Calculated properties

crystal  symmetry  system  theory  remark  Zr-91 spin-dipolar hyperfine constant A_dip (A∥ = A_iso + 2A_dip) [MHz]
ZrHfO4  Pc  lanthanum-carbon pair (La(Zr)–C(O)), polar orthorhombic phase, Hf and Zr in alternate (001) planes, charge 0, spin 1/2, on the O site with 1 Hf and 2 Zr at a mean 2.11 Å, about C1 symmetry, nucleus: Zr with 7 O at 2.00 to 2.45 Å and 1 C at 2.18 Å, 2.18 Å from the atom with the most spin  PBEsol on HSE06 geometries  the isotropic part lacks core polarization  -4.36
baddeleyite (ZrO2)  -  carbon-carbon pair (C(O)–C(O)), charge -1, spin 1/2, on the O site with 4 Zr at a mean 2.21 Å and the O site with 3 Zr at a mean 2.09 Å, about C1 symmetry, nucleus: Zr with 6 O at 2.08 to 2.29 Å and 1 C at 2.38 Å, 3.72 Å from the atom with the most spin  r²SCAN on HSE06 geometries  hardly checked against measurements for such a metal; this charge is never the stable one; the orbital term is left out, and may be large; the isotropic part lacks core polarization; in a test radical the isotropic part was over 25% off the all-electron value  -4.78